{"formula": "Al4P3As", "sg": "R3m", "case": "-1.5% biaxial strain in the (0001) plane", "xc": "RS-DDH", "computed smallest direct gap [eV]": 3.004}